Crystal  Space group  Case  Theory  Calculated Eg [eV]
(010) LuBiO4 surface  No. 15  slab thickness = 10.9 Å  r2SCAN+D4  1.26